Simulation summary

tetragonal Zn$_4$CaGe$_3$ in P4/mmm, neutral O interstitial (O$_{\mathrm{i}}$), 32-atom simulation cell by optB86b-vdW (remark: doubtful) → DOS near E$_F$ (about ±0.4 eV) 0.204 states/eV per atom
tetragonal NiMn$_2$Cr in P4/mmm by optB88-vdW (remark: doubtful) → DOS near E$_F$ (about ±0.2 eV) 0.884 states/eV per atom, mean Fermi velocity ⟨v$_F$⟩ 2.106 10⁵ m/s, spin polarization around the Fermi energy -55.81 %, largest on-site spin moment 2.387 μ_B